Relaxed structures from a DFT study of a Ge dangling bond (backed by three Ge) near the interface of GeO2 on Ge(001)

They can include metastable forms and reference structures, such as a clean host or a free molecule. Learned potentials proposed many of the starting structures, and made any amorphous part.

A reaction's end (Ge124H8NO63, net moment 1 μB), relaxed in r2SCAN:
196
Lattice="11.3532 0 0 0 11.3532 0 0.4811 -0.3806 28.5721" pbc="T T T"
O 5 4.979 0.116
O 5.851 0.256 0.716
O 3.026 3.083 0.849
O 8.691 8.218 0.775
H 11.126 5.377 0.943
Ge 3.441 9.314 1.098
Ge 1.866 7.385 1.189
Ge 7.169 1.291 1.278
Ge 9.801 9.513 1.323
Ge 1.88 1.849 1.436
Ge 4.289 4.137 1.509
Ge 10.178 4.326 1.517
Ge 7.577 7.116 1.67
H 4.886 8.891 1.774
Ge 2.959 11.302 2.581
Ge 2.991 5.757 2.745
Ge 0.176 8.409 2.684
Ge 8.678 11.264 2.65
Ge 5.909 2.795 2.76
Ge 0.184 2.85 2.845
Ge 8.799 5.576 3.032
Ge 6.047 8.382 3.007
Ge 4.484 1.277 4.091
Ge 10.11 1.315 4.127
Ge 1.555 9.918 4.113
Ge 1.605 4.301 4.214
Ge 7.257 4.172 4.274
Ge 4.444 7.034 4.258
Ge 10.233 7.053 4.295
Ge 7.362 9.965 4.268
Ge 3.056 2.763 5.514
Ge 0.157 -0.071 5.593
Ge 5.875 -0.037 5.643
Ge 8.716 2.73 5.609
Ge 3.003 8.507 5.585
Ge 8.761 8.488 5.64
Ge 0.245 5.636 5.724
Ge 5.837 5.589 5.673
Ge 1.609 1.371 6.963
Ge 10.13 4.172 7.037
Ge 7.297 7.052 7.011
Ge 4.448 9.878 7.029
Ge 7.305 1.352 7.069
Ge 4.434 4.141 7.054
Ge 1.659 7.066 7.086
Ge 10.147 9.879 7.093
Ge 3.017 -0.045 8.406
Ge 0.209 2.757 8.441
Ge 8.701 5.614 8.419
Ge 5.872 8.445 8.446
Ge 8.708 -0.07 8.497
Ge 5.88 2.758 8.473
Ge 3.049 5.598 8.481
Ge 0.213 8.45 8.492
Ge 4.429 1.338 9.86
Ge 10.158 1.345 9.89
Ge 1.611 4.17 9.892
Ge 7.301 4.208 9.854
Ge 4.486 7.014 9.892
Ge 10.114 7.008 9.87
Ge 1.647 9.875 9.862
Ge 7.275 9.853 9.902
Ge 0.23 -0.099 11.29
Ge 5.806 -0.093 11.289
Ge 3.045 2.748 11.313
Ge 8.738 2.812 11.257
Ge 5.884 5.575 11.309
Ge 11.524 5.585 11.291
Ge 8.697 8.415 11.308
Ge 3.064 8.462 11.28
Ge 7.237 1.411 12.579
Ge 1.625 7.025 12.646
Ge 1.656 1.284 12.732
Ge 7.272 6.989 12.741
Ge 10.165 9.827 12.693
Ge 4.458 4.171 12.75
Ge 10.135 4.177 12.757
Ge 4.423 9.855 12.789
Ge 8.656 -0.021 13.893
Ge 0.241 2.7 14.102
Ge 2.996 5.614 14.098
Ge 0.263 8.393 14.137
Ge 5.887 2.731 14.156
Ge 8.708 5.61 14.178
Ge 5.818 8.382 14.162
Ge 3.025 -0.096 14.283
Ge 7.354 9.869 15.322
Ge 10.087 1.254 15.386
Ge 1.661 4.125 15.507
Ge 7.295 4.165 15.59
Ge 4.311 7.023 15.629
Ge 10.218 6.96 15.578
Ge 4.562 1.269 15.669
Ge 1.591 9.789 15.73
Ge 9.197 8.935 16.579
Ge 10.912 10.759 16.721
Ge 8.975 2.872 16.826
Ge 3.367 3.036 16.93
Ge 11.386 5.257 16.916
Ge 5.665 5.449 16.9
Ge 6.066 11.121 16.917
Ge 2.987 8.409 17.275
O 10.151 4.067 17.353
O 4.497 4.27 17.556
H 6.947 0.615 17.832
O 6.441 6.388 18.2
O 8.427 8.805 18.186
O 10.788 0.149 18.343
H 0.619 5.63 18.257
O 8.477 2.13 18.366
O 2.556 2.439 18.387
Ge 4.749 9.697 18.398
O 2.113 7.452 18.566
O 3.999 11.056 19.253
O 10.708 7.488 19.356
O 6.692 3.81 19.592
Ge 9.209 8.368 19.683
O 5.522 8.691 19.653
O 1.107 9.76 19.696
Ge 6.374 7.165 19.769
Ge 0.989 8.018 19.795
Ge 8.215 2.963 19.873
Ge 11.051 10.785 19.904
Ge 2.594 2.912 20.068
O 9.57 4.006 20.204
O 1.085 3.705 20.409
O 3.826 4.111 20.362
O 7.978 7.426 20.466
O 9.71 9.825 20.528
Ge 5.494 4.346 20.77
Ge 3.958 0.186 20.918
O 11.411 0.753 20.944
O 5.645 6.079 20.948
O 2.807 1.484 21.047
O 8.024 1.864 21.221
Ge 10.941 3.893 21.276
O 5.569 0.68 21.376
O 1.331 7.586 21.456
O 3.475 10.158 21.868
O 10.926 5.452 22.016
Ge 6.561 1.855 22.198
O 5.886 3.482 22.248
Ge 11.155 1.108 22.631
O 10.659 2.777 22.58
O 5.678 8.367 22.597
Ge 0.498 6.714 22.736
Ge 4.397 9.447 23.158
O 9.947 0.05 23.25
O 3.304 2.866 23.5
O 1.22 0.965 23.645
O 10.543 7.556 23.587
O 7.747 6.461 23.676
O 6.941 1.434 23.836
O 1.769 6.182 23.823
Ge 6.159 7.195 23.832
H 3.911 3.474 23.939
O 4.741 6.128 24.04
O 5.009 10.769 24.106
O 3.241 8.581 24.153
Ge 2.025 2.252 24.511
Ge 9.299 6.728 24.535
Ge 3.21 6.877 24.55
Ge 6.529 -0.022 24.732
O 7.959 10.304 24.69
O 0.909 3.55 24.818
Ge 9.51 -0.218 24.93
O 9.964 5.181 24.997
O 6.143 8.264 25.232
O 10.707 10.02 25.54
H 9.398 1.034 25.768
Ge 11.134 4.265 25.914
O 2.731 1.593 25.95
O 8.917 7.67 25.968
O 3.062 6.642 26.287
O 6.208 0.423 26.374
Ge 7.316 8.1 26.533
O 0.516 7.81 26.744
O 10.303 2.968 26.759
O 1.915 10.216 26.791
Ge 11.643 9.529 26.9
O 0.699 5.125 27.136
Ge 2.596 0.438 27.228
H 3.748 9.227 27.221
O 6.534 6.702 27.287
Ge 1.636 6.595 27.353
O 7.208 9.508 27.52
H 4.962 8.164 27.578
O 8.129 4.369 27.69
Ge 5.767 10.687 27.696
N 4.559 9.073 27.827
O 4.13 0.182 27.971
Ge 9.318 3.171 28.213
O 10.892 9.925 28.432
O 1.54 1.046 28.496
O 8.496 1.623 28.454
Ge 6.997 5.478 28.456

A reaction's end (Ge124H8NO63, net moment 1 μB), relaxed in HSE06:
196
Lattice="11.3532 0 0 0 11.3532 0 0.4811 -0.3806 28.5721" pbc="T T T"
O 8.179 2.009 0.037
O 4.937 5.072 0.204
O 5.863 0.573 0.604
O 3.177 2.91 0.818
O 8.565 8.271 0.817
H 11.135 5.456 1.018
Ge 7.237 1.388 1.4
Ge 1.818 7.295 1.37
Ge 9.753 9.493 1.361
Ge 1.978 1.754 1.462
Ge 4.263 4.116 1.546
Ge 10.175 4.388 1.547
Ge 7.486 7.137 1.713
Ge 3.631 9.003 1.683
Ge 3.043 11.244 2.668
Ge 8.607 11.2 2.716
Ge 0.166 2.785 2.782
Ge 5.9 2.839 2.845
Ge 0.118 8.396 2.755
Ge 2.889 5.62 2.853
Ge 5.737 8.37 2.856
Ge 8.75 5.604 3.066
Ge 10.078 1.279 4.125
Ge 1.529 9.907 4.147
Ge 4.469 1.291 4.166
Ge 7.174 9.861 4.209
Ge 1.524 4.18 4.275
Ge 7.252 4.187 4.347
Ge 4.393 6.931 4.303
Ge 10.174 7.054 4.354
Ge 3.015 2.724 5.581
Ge 8.708 2.705 5.622
Ge 2.955 8.45 5.591
Ge 8.643 8.473 5.629
Ge 0.122 11.27 5.614
Ge 5.838 -0.071 5.667
Ge 0.191 5.597 5.742
Ge 5.808 5.566 5.741
Ge 1.566 1.336 7.009
Ge 4.393 9.844 7.034
Ge 7.281 1.324 7.072
Ge 4.39 4.118 7.093
Ge 10.089 4.148 7.069
Ge 1.611 7.031 7.098
Ge 7.252 7.036 7.059
Ge 10.066 9.863 7.067
Ge 2.971 -0.085 8.425
Ge 8.661 5.595 8.443
Ge 8.676 -0.082 8.508
Ge 0.177 2.743 8.465
Ge 5.846 2.728 8.479
Ge 3.01 5.587 8.502
Ge 0.145 8.43 8.468
Ge 5.824 8.437 8.466
Ge 4.393 1.311 9.859
Ge 10.121 1.333 9.901
Ge 1.576 4.158 9.905
Ge 7.256 4.187 9.862
Ge 4.442 7.006 9.905
Ge 10.075 6.994 9.876
Ge 1.586 9.844 9.858
Ge 7.236 9.846 9.906
Ge 0.191 -0.114 11.29
Ge 5.772 -0.103 11.292
Ge 3.015 2.732 11.308
Ge 8.703 2.804 11.259
Ge 5.843 5.564 11.309
Ge 11.493 5.581 11.292
Ge 8.659 8.408 11.304
Ge 3.016 8.451 11.281
Ge 7.199 1.406 12.575
Ge 1.588 7.017 12.647
Ge 1.627 1.268 12.72
Ge 4.417 4.163 12.743
Ge 10.103 4.174 12.749
Ge 7.235 6.987 12.729
Ge 10.124 9.819 12.691
Ge 4.381 9.848 12.78
Ge 8.617 -0.025 13.886
Ge 5.848 2.728 14.139
Ge 11.574 2.698 14.079
Ge 2.962 5.611 14.091
Ge 5.783 8.381 14.149
Ge 11.583 8.395 14.124
Ge 8.678 5.617 14.155
Ge 2.991 -0.103 14.275
Ge 7.309 9.875 15.319
Ge 10.065 1.256 15.353
Ge 1.627 4.123 15.496
Ge 7.256 4.176 15.548
Ge 4.524 1.271 15.649
Ge 4.281 7.027 15.612
Ge 10.184 6.971 15.553
Ge 1.558 9.782 15.715
Ge 9.17 8.949 16.553
Ge 10.887 10.77 16.698
Ge 8.946 2.893 16.752
Ge 6.019 -0.22 16.914
Ge 3.342 3.037 16.906
Ge 11.348 5.269 16.883
Ge 5.641 5.457 16.874
O 10.089 4.104 17.293
Ge 2.956 8.401 17.257
O 4.491 4.257 17.506
H 6.904 0.628 17.825
H 0.579 5.629 18.228
O 6.398 6.402 18.178
O 8.427 8.808 18.167
O 10.804 0.139 18.329
O 8.456 2.165 18.294
O 2.571 2.438 18.383
Ge 4.699 9.71 18.393
O 2.093 7.417 18.532
O 10.682 7.466 19.343
O 3.944 11.027 19.3
O 6.742 3.889 19.558
O 5.508 8.704 19.616
O 1.102 9.703 19.643
Ge 6.366 7.193 19.733
Ge 9.205 8.374 19.657
Ge 8.252 3.015 19.788
Ge 0.969 7.971 19.758
Ge 11.082 10.759 19.872
Ge 2.631 2.942 20.044
O 9.629 4.002 20.167
O 3.857 4.151 20.296
O 1.124 3.716 20.416
O 7.963 7.452 20.435
O 9.73 9.821 20.491
Ge 5.516 4.39 20.713
Ge 3.981 0.209 20.94
O 11.535 0.671 20.938
O 5.658 6.113 20.929
O 2.907 1.564 21.07
O 8.045 1.884 21.096
Ge 10.972 3.868 21.265
O 5.611 0.659 21.364
O 1.282 7.549 21.423
O 3.511 10.255 21.984
Ge 6.605 1.889 22.078
O 10.948 5.38 22.086
O 5.899 3.487 22.161
O 10.69 2.703 22.519
Ge 11.242 1.06 22.603
O 5.674 8.403 22.604
Ge 0.476 6.707 22.73
O 10.061 -0.021 23.235
Ge 4.447 9.503 23.235
O 1.296 0.946 23.629
O 3.375 2.862 23.649
O 10.499 7.531 23.561
O 7.066 1.494 23.695
O 7.719 6.438 23.684
O 1.753 6.252 23.832
Ge 6.127 7.169 23.779
O 4.695 6.142 24.013
H 3.889 3.544 24.089
O 3.284 8.624 24.196
O 5.116 10.795 24.206
Ge 9.273 6.722 24.534
Ge 6.646 0.113 24.648
Ge 2.063 2.195 24.567
Ge 3.193 6.921 24.576
O 8.007 10.37 24.726
Ge 9.61 -0.237 24.911
O 0.889 3.443 24.852
O 9.967 5.209 25.053
O 6.091 8.22 25.188
O 10.698 9.938 25.57
H 9.567 1.044 25.715
Ge 11.133 4.233 25.918
O 8.847 7.72 25.929
O 2.752 1.433 25.973
O 6.5 0.769 26.269
O 3.017 6.649 26.298
Ge 7.232 8.074 26.477
O 10.256 2.975 26.76
O 11.765 7.695 26.843
O 1.878 10.027 26.773
Ge 11.592 9.415 26.945
Ge 2.679 0.175 27.148
O 0.738 5.032 27.131
O 6.577 6.68 27.297
Ge 1.615 6.531 27.419
O 6.885 9.501 27.463
O 4.283 10.914 27.52
Ge 6.027 -0.277 27.553
O 8.016 4.259 27.734
H 3.862 8.905 27.724
H 4.47 7.4 28.037
H 5.447 8.705 28.094
Ge 9.338 3.212 28.244
N 4.504 8.379 28.314
O 10.836 9.877 28.449
O 1.791 0.773 28.514
Ge 6.989 5.456 28.496

A reaction's end (Ge124H8NO63, net moment 1 μB), relaxed in HSE06:
196
Lattice="11.3532 0 0 0 11.3532 0 0.4811 -0.3806 28.5721" pbc="T T T"
O 5.002 5.019 0.185
O 5.91 0.143 0.716
O 3.116 3.019 0.803
O 8.67 8.277 0.785
H 11.085 5.37 0.895
H 2.81 8.282 1.087
Ge 1.748 7.172 1.218
Ge 9.817 9.533 1.332
Ge 7.204 1.313 1.429
Ge 1.947 1.848 1.455
Ge 4.288 4.126 1.532
Ge 10.152 4.343 1.537
Ge 4.798 10.184 1.632
Ge 7.574 7.179 1.692
Ge 0.184 8.4 2.676
Ge 8.704 11.235 2.731
Ge 3.036 0.066 2.771
Ge 0.191 2.843 2.827
Ge 5.882 2.817 2.841
Ge 2.945 5.682 2.789
Ge 5.968 8.493 2.941
Ge 8.792 5.624 3.058
Ge 1.59 9.888 4.11
Ge 10.129 1.332 4.152
Ge 4.405 7.069 4.216
Ge 4.48 1.384 4.278
Ge 7.273 4.2 4.308
Ge 1.575 4.273 4.268
Ge 10.244 7.085 4.326
Ge 7.341 9.945 4.328
Ge 8.717 2.736 5.633
Ge 3.023 2.825 5.632
Ge 2.995 8.494 5.608
Ge 0.176 11.273 5.586
Ge 5.878 -0.03 5.704
Ge 0.229 5.643 5.746
Ge 5.817 5.631 5.653
Ge 8.76 8.488 5.677
Ge 1.591 1.361 7.004
Ge 7.284 7.053 7.03
Ge 7.311 1.367 7.108
Ge 4.433 4.209 7.095
Ge 10.119 4.178 7.063
Ge 1.649 7.065 7.114
Ge 4.434 9.873 7.057
Ge 10.149 9.896 7.102
Ge 2.995 -0.057 8.435
Ge 8.674 5.606 8.437
Ge 8.7 -0.071 8.517
Ge 0.184 2.747 8.465
Ge 5.859 2.77 8.482
Ge 3.029 5.611 8.522
Ge 0.185 8.445 8.498
Ge 5.858 8.44 8.467
Ge 4.411 1.341 9.867
Ge 10.138 1.342 9.918
Ge 1.593 4.161 9.908
Ge 7.277 4.204 9.876
Ge 4.467 7.021 9.92
Ge 10.089 7.005 9.88
Ge 1.617 9.864 9.879
Ge 7.262 9.852 9.916
Ge 0.201 -0.113 11.306
Ge 5.778 -0.103 11.288
Ge 3.017 2.732 11.323
Ge 8.707 2.801 11.27
Ge 5.854 5.566 11.325
Ge 11.495 5.572 11.292
Ge 8.67 8.403 11.317
Ge 3.033 8.455 11.295
Ge 7.205 1.397 12.581
Ge 1.595 7.009 12.648
Ge 1.634 1.266 12.74
Ge 7.247 6.982 12.748
Ge 10.134 9.812 12.706
Ge 4.425 4.158 12.757
Ge 10.109 4.167 12.761
Ge 4.393 9.85 12.792
Ge 8.616 -0.038 13.897
Ge 11.567 2.684 14.096
Ge 2.96 5.598 14.102
Ge 11.587 8.374 14.137
Ge 5.851 2.709 14.15
Ge 8.676 5.595 14.173
Ge 5.782 8.368 14.158
Ge 2.988 -0.121 14.288
Ge 7.307 9.858 15.328
Ge 10.058 1.24 15.374
Ge 1.623 4.108 15.509
Ge 7.258 4.149 15.571
Ge 10.185 6.945 15.568
Ge 4.282 7.012 15.623
Ge 4.526 1.249 15.658
Ge 1.559 9.762 15.731
Ge 9.165 8.924 16.561
Ge 10.881 10.745 16.705
Ge 8.934 2.858 16.796
Ge 3.34 3.012 16.908
Ge 11.338 5.237 16.904
Ge 5.634 5.431 16.884
Ge 6.011 11.105 16.929
O 10.092 4.06 17.324
Ge 2.947 8.372 17.266
O 4.475 4.24 17.516
H 6.895 0.598 17.842
H 0.573 5.598 18.247
O 6.405 6.353 18.194
O 8.418 8.774 18.172
O 10.79 0.112 18.336
O 8.431 2.121 18.333
O 2.581 2.39 18.379
Ge 4.69 9.677 18.404
O 2.085 7.376 18.533
O 3.949 11.001 19.313
O 10.668 7.426 19.352
O 6.681 3.813 19.583
O 5.495 8.661 19.62
O 1.089 9.662 19.626
Ge 6.353 7.151 19.745
Ge 9.192 8.338 19.663
Ge 8.194 2.953 19.835
Ge 0.958 7.932 19.756
Ge 11.074 10.721 19.872
Ge 2.603 2.901 20.04
O 9.564 3.958 20.189
O 3.808 4.127 20.317
O 1.071 3.648 20.361
O 7.949 7.419 20.445
O 9.723 9.785 20.495
Ge 5.47 4.348 20.738
O 11.546 0.627 20.937
O 5.638 6.072 20.937
Ge 3.951 0.171 20.957
O 2.88 1.531 21.074
O 7.989 1.851 21.172
Ge 10.94 3.818 21.242
O 5.568 0.618 21.428
O 1.28 7.517 21.422
O 10.944 5.34 22.04
O 3.453 10.206 21.977
Ge 6.545 1.856 22.156
O 5.845 3.459 22.198
O 10.672 2.659 22.503
Ge 11.245 1.024 22.598
O 5.616 8.358 22.607
Ge 0.467 6.654 22.709
O 10.076 -0.068 23.221
Ge 4.383 9.453 23.231
O 10.48 7.455 23.542
O 1.292 0.95 23.633
O 3.298 2.929 23.598
O 7.678 6.386 23.617
O 6.934 1.475 23.799
O 1.73 6.19 23.823
Ge 6.099 7.134 23.777
O 4.675 6.095 24.023
H 3.882 3.537 24.06
O 3.233 8.563 24.202
O 5.042 10.723 24.224
Ge 2.015 2.246 24.542
Ge 9.234 6.622 24.465
Ge 3.167 6.859 24.567
O 7.968 10.324 24.584
Ge 6.577 0.026 24.696
O 0.808 3.458 24.828
Ge 9.548 -0.284 24.873
O 9.874 5.082 24.968
O 6.115 8.162 25.199
O 10.632 9.906 25.578
H 9.465 0.994 25.679
Ge 11.044 4.198 25.907
O 8.864 7.544 25.908
O 2.674 1.6 26.005
O 2.989 6.564 26.288
O 6.37 0.505 26.357
Ge 7.296 8.036 26.467
O 1.867 10.193 26.735
O 10.219 2.928 26.795
O 0.483 7.782 26.873
Ge 11.62 9.501 26.925
O 0.605 5.085 27.101
Ge 2.615 0.354 27.191
O 7.27 9.541 27.312
Ge 1.584 6.513 27.365
O 6.516 6.774 27.408
Ge 5.867 10.681 27.557
O 8.091 4.374 27.732
O 4.209 0.034 27.767
H 3.957 9.131 28.172
Ge 9.264 3.167 28.254
H 5.324 8.189 28.264
N 4.935 9.119 28.432
O 10.887 9.957 28.447
O 1.659 0.902 28.55
Ge 6.997 5.499 28.514
O 8.411 1.639 28.557
